Task: estimate the r²SCAN (our DFT code, on VASP's structure) result for the Sb-doped a-Ti0.50(Si,Ge)0.50/Si0.5Ge0.5 contact (wide sample 4, dopant on Si site 5 in plane 1, with 4 Ti and 2 Si nearest neighbours).
Answer: segregation energy E_seg from the bulk -0.701 eV and electron Schottky barrier shift Δφ_Bn 0.0023 eV

Q: What does r²SCAN (VASP, relaxed) give for C for Ge in the film (site 1, with 4 Ge as neighbours) at a contact of amorphous Ni0.50Ge0.50 on Ge, sample 1?
A: The segregation energy E_seg from the bulk is 0.0112 eV, the electron Schottky barrier shift Δφ_Bn is -0.195 eV and the volume increase due to the dopant is -24.4 Å^3.

Task: estimate the HSE06 with spin–orbit coupling (our DFT code) result for the As-doped a-Ti0.50(Si,Ge)0.50/Si0.5Ge0.5 contact stack (wide sample 3, dopant occupying Ge site 17 in the film, next to 5 Ti, 1 Ge and 3 Si).
Answer: segregation energy E_seg from the bulk -1.33 eV and electron Schottky barrier shift Δφ_Bn -0.0282 eV

Q: What does PET-MAD (a learned potential, unrelaxed) give for B substituting for Si on the film side of the interface between Si and amorphous Ti0.50Si0.50 (sample 8, site 11, coordinated by 7 Ti and 2 Si)?
A: The segregation energy E_seg from the bulk is -1.03 eV.

Q: What does PET-MAD (a learned potential, unrelaxed) give for interstitial As in the amorphous film of an a-Ti0.33Si0.67/Si contact (site 2, 2 Ti and 6 Si neighbors, sample 3)?
A: The segregation energy E_seg from the bulk is 1.18 eV.

Q: What does r²SCAN (VASP, unrelaxed) give for the P dopant occupying void site 1, surrounded by 1 Ti, 2 Ge and 4 Si atoms, in the film of amorphous-Ti0.50(Si,Ge)0.50-on-Si0.5Ge0.5 contact sample 14?
A: The segregation energy E_seg from the bulk is 2.53 eV and the electron Schottky barrier shift Δφ_Bn is 0.0777 eV.

Task: estimate the r²SCAN (VASP, relaxed) result for B in a void of the film (site 1, with 1 Ti, 1 Ge and 2 Si as neighbours) at a contact of amorphous Ti0.50(Si,Ge)0.50 on Si0.5Ge0.5, sample 14.
Answer: segregation energy E_seg from the bulk 0.804 eV, electron Schottky barrier shift Δφ_Bn 0.0743 eV and volume increase due to the dopant 5.57 Å^3

Q: What does r²SCAN (VASP, relaxed) give for the carbon impurity in an open-volume site of an amorphous Ti0.33Si0.67 contact film on silicon (site 1, empty coordination shell, sample 2)?
A: The segregation energy E_seg from the bulk is 0.373 eV, the electron Schottky barrier shift Δφ_Bn is -0.149 eV and the volume increase due to the dopant is -13.3 Å^3.

Task: estimate the r²SCAN (our DFT code, unrelaxed) result for Si-site S at the junction of amorphous Ti0.50(Si,Ge)0.50 with Si0.5Ge0.5 (sample no. 11, layer 2, site no. 1, local environment: 3 Ge, 1 Si).
Answer: segregation energy E_seg from the bulk -0.558 eV and electron Schottky barrier shift Δφ_Bn -0.785 eV

Task: estimate the PET-MAD (a learned potential, unrelaxed) result for P for Si in plane 4 (site 1, with 4 Si as neighbours) at a contact of amorphous Ti0.33Si0.67 on Si, sample 1.
Answer: segregation energy E_seg from the bulk -0.1 eV

Q: What does r²SCAN (VASP, unrelaxed, k points: 4, spin orbit: False) give for interstitial Sb in the amorphous film of an a-Ti0.50Ge0.50/Ge contact (site 1, 3 Ti and 5 Ge neighbors, sample 1)?
A: The segregation energy E_seg from the bulk is 0.75 eV and the electron Schottky barrier shift Δφ_Bn is -0.0652 eV.

Q: What does r²SCAN (VASP, relaxed) give for the Ga dopant occupying void site 1, surrounded by 1 Ti, 2 Ge and 2 Si atoms, in the film of amorphous-Ti0.50(Si,Ge)0.50-on-Si0.5Ge0.5 contact sample 12?
A: The segregation energy E_seg from the bulk is 0.155 eV, the electron Schottky barrier shift Δφ_Bn is -0.163 eV and the volume increase due to the dopant is 5.22 Å^3.

Q: What does PET-MAD (a learned potential, unrelaxed) give for wide sample 7 of the contact of amorphous Ti0.50Si0.50 on silicon with Si replaced by Sn at plane 3, site 1 (4 Si neighbours)?
A: The segregation energy E_seg from the bulk is 0.273 eV.

Q: What does r²SCAN (VASP, relaxed) give for Sb in a void of the film (site 1, with 2 Ti and 7 Si as neighbours) at a contact of amorphous Ti0.50Si0.50 on Si, wide sample 2?
A: The segregation energy E_seg from the bulk is -0.69 eV, the electron Schottky barrier shift Δφ_Bn is 0.0855 eV and the volume increase due to the dopant is 8.68 Å^3.

Task: estimate the r²SCAN (VASP, relaxed) result for Si-site Se at the junction of amorphous Ti0.50Si0.50 with Si (sample no. 2, layer 1, site no. 1, local environment: 3 Ti, 3 Si).
Answer: segregation energy E_seg from the bulk -2.23 eV, electron Schottky barrier shift Δφ_Bn -0.011 eV and volume increase due to the dopant 3.15 Å^3

Q: What does HSE06 with spin–orbit coupling give for the In-doped a-Ti0.33Si0.67/Si contact (sample 2, dopant on Si site 1 in plane 2, with 4 Si neighbors)?
A: The segregation energy E_seg from the bulk is -0.632 eV and the electron Schottky barrier shift Δφ_Bn is 0.0373 eV.